DFT results

| crystal | case | functional | mean distance to the nearest neighbour [Å] | height between the outermost atoms [Å] | lattice constant a [Å] | lattice constant b [Å] | mean distance from the In site to its 7 nearest neighbours [Å] |
|---|---|---|---|---|---|---|---|
| InSc₃SeTe₅ | ultrathin sheet | DFT (PBEsol) | 2.832 | 7.470 | 3.800 | 13.80 | 3.158 |